Calculated properties

Task: estimate the r²SCAN+rVV10 result for GeIr2Se2S (space group P2_1).
Answer: Debye sound velocity 3.53 km/s, maximum sound velocity over all directions 5.93 km/s, minimum sound velocity over all directions 2.88 km/s, polycrystalline acoustic impedance 57.6 MRayl and minimum lattice thermal conductivity at 300 K (Cahill model) 0.89 W/m·K